{"formula": "Sn4Ba3P6", "sg": "P21/m", "xc": "DD-r2SCANH with spin-orbit coupling", "energy by which the lowest direct gap exceeds the band gap with the DD-r2SCANH functional [eV]": 0.00}